Simulation summary

With PBEsol on HSE06 bands with spin–orbit coupling, we obtain for PbSnS₂ (Pm, monoclinic) a hole mobility at 300 K (mean over directions) of 84.06 cm²/(V s).